DFT results

Task: estimate the DFT-HSE06 result for a neutral Ag-on-Al antisite (AgAl) (site 2 of 2) in Ag2Al (space group P-62m, #189) (27-atom host supercell) (remark: doubtful).
Answer: density of states N(E) averaged over approximately E_F ± 0.4 eV 0.167 states/eV per atom